NiTe, sheet, two layers, parallel, Te over Ni by HSE06+D3(BJ) => calculated band gap 0.0 eV
Ag2AlFeCl6I2 (P1), 1 + 1 superlattice by HSE06 (remark: doubtful: it relaxed to a cell whose proportions differ from the given one's by over 8%) => calculated band gap 2.6 eV